[HSE06] trigonal WTiC [#157]: atomic volume = 12 Å3/atom
[PBEsol] SrZnInGe2 [Imm2]: atomic volume = 22 Å3/atom